crystal, symmetry, case, theory, remark, result
monoclinic LaWBO₆, "P2₁, no. 4", -, HSE06 hybrid DFT, -, "lattice thermal conductivity (LTC) along the highest-LTC direction, HSE06-BTE, 300 K 4.16 W/m-K"
orthorhombic TiGeO₄, "Cmmm, no. 65", (100) facet, r2SCAN+rVV10, -, surface energy σ 1.05 J/m²
orthorhombic Ti₂Pd₂Au, "Cmcm, no. 63", (010) facet, r2SCAN meta-GGA, -, work function 4.36 eV
cubic Ag₃HfTe₄, "P4̄3m, no. 215", -, r2SCAN meta-GGA, -, rigidity modulus 4 GPa; Young's modulus (Y) 10 GPa
hexagonal Hf₄PdC₃, "P6₃/mmc, no. 194", temperature: 500, r2SCAN meta-GGA, "without scattering by electrons; metallic, and in good metals electrons carry most of the heat; the lattice part leaves out scattering by electrons, so may be too high", "max. principal κ_L (500 K, BTE, r2SCAN) 5.37 W/m-K; average lattice thermal conductivity κ_L at 500 K without isotope scattering (Boltzmann transport equation, r2SCAN) 4.35 W/m-K; lattice contribution to the thermal conductivity along a at 500 K (Boltzmann transport, r2SCAN functional) 5.37 W/m-K; κ_L along b at 500 K (r2SCAN, phonon BTE) 5.37 W/m-K; lattice thermal conductivity along [001] at 500 K obtained by solving the BTE with r2SCAN force constants 2.07 W/m-K"
stannite CuZn₂GaS₄, -, -, Boltzmann equation in r2SCAN, -, "fractional contribution of intermode tunnelling to κ_ph at T = 300 K from the phonon Boltzmann equation in r2SCAN 1.35 %; max/min LTC anisotropy at 300 K (DFT-r2SCAN + BTE) 1.07; lowest principal lattice thermal conductivity at 300 K from the phonon Boltzmann equation with r2SCAN force constants 15.75 W/m-K; average relative linewidth ⟨Γ/ω⟩ at 300 K from the r2SCAN phonon Boltzmann equation 2.30 %; Tr(κ_L)/3 (r2SCAN, T = 300 K) 16.1 W/m-K"
triclinic CsPO₂S, "P1̄, no. 2", -, HSE06 hybrid DFT, -, theoretical energy gap 5.57 eV
orthorhombic Li₂Mn₂Si₂O₇, "Ama2, no. 40", (100) facet, r2SCAN+U+rVV10, -, valence band maximum below the vacuum level 4.84 eV
orthorhombic TiTa₃B₄, "Pmm2, no. 25", (001) facet, r2SCAN meta-GGA, -, surface energy σ 3.38 J/m²
orthorhombic MgFeCrO₄, "Imma, no. 74", "temperature: 300, mass of: Mg, mass: 137.3", "Boltzmann equation in r2SCAN+U, with Mg's mass set to 137.3", without scattering by spins, "lattice thermal conductivity along the b axis at 300 K (BTE, r2SCAN+U) with the atomic mass of one element modified 25.74 W/m-K; c-axis lattice thermal conductivity at 300 K from the Boltzmann transport equation in r2SCAN+U with the atomic mass of one element modified 22.98 W/m-K"
hexagonal BaFe₂Al₉, "P6/mmm, no. 191", -, r2SCAN meta-GGA, -, rigidity modulus 50 GPa; Young's modulus (Y) 124 GPa
Sc2SbO, Pmmn, -, linear response in PBEsol, relaxed again into space group P4/nmm, electron-phonon coupling parameter λ_el-ph 0.363